First-principles data

According to r²SCAN on HSE06 geometries, a beryllium-on-carbon substitution (Be_C) in 4H-silicon carbide [P6₃mc] (4H polytype, charge +3, spin 1/2, on the quasi-cubic site of C, about C1 symmetry, nucleus: Si with 4 C at 1.87 to 1.89 Å, 3.07 Å from the atom with the most spin) has a net spin on the atom (in its Voronoi cell) of 0.006 electrons.
According to r²SCAN on HSE06 geometries, the sulfur-copper pair (S_O–Cuᵢ) in m-hafnia (charge +2, spin 1/2, on the O site with 3 Hf at a mean 2.08 Å, about C1 symmetry, nucleus: Hf with 7 O at 2.06 to 2.21 Å and 1 Cu at 2.61 Å, 2.61 Å from the atom with the most spin) has a net spin on the atom (in its Voronoi cell) of -0.005 electrons.